First-principles data

Q: What does PET-MAD-S 1.6 (machine-learned potential) give for potassium hexafluorotantalate(V) (No. 225)?
A: The formation energy is -3.52 eV/atom.

Q: What does DFT-HSE06 give for ScYNa2Se2S2 (No. 10)?
A: The formation energy is -1.93 eV/atom.

Q: What does DFT-r2SCAN give for Cd2MgCaO4 (No. 65)?
A: The formation energy is -2.12 eV/atom.

Q: What does DFT-PBEsol give for AlGaAsSb (No. 160)?
A: The formation energy is -0.19 eV/atom.

Q: What does SOGGA give for SnGaO2 (No. 166)?
A: The formation energy is -1.49 eV/atom.

Q: What does DFT-r2SCAN give for Be2Cs2PAs (No. 187)?
A: The formation energy is -0.45 eV/atom.

Q: What does PET-OMAD-S (machine-learned potential) give for HfAgScS4 (No. 74)?
A: The formation energy is -1.44 eV/atom.

Task: estimate the optB88-vdW result for LuScIn4S8 (C2/m) (remark: doubtful: it includes the strain energy of another functional's geometry).
Answer: formation energy -1.16 eV/atom